First-principles data

At the r2SCAN shifted to the HSE06 gap level, Cs2NaNbOF5 (I4mm, #107) shows a refractive index at long wavelengths of 1.59, an electronic permittivity of 2.52, a refractive index at 589 nm of 1.60, a birefringence at long wavelengths of 0.097, a birefringence at 589 nm of 0.104 and a Abbe number of 64.
According to r2SCAN+rVV10 shifted to the HSE06 gap, Tl2ScInBr6 (R-3) has a refractive index at long wavelengths of 2.13, an electronic permittivity of 4.55, a refractive index at 589 nm of 2.26, a birefringence at long wavelengths of 0.059, a birefringence at 589 nm of 0.067 and a Abbe number of 11.